Computed values

| Formula | Space group | Theory | Volume per atom [Å³/atom] |
|---|---|---|---|
| MgLi2GeTe4 | No. 82 | r2SCAN meta-GGA | 31.5 |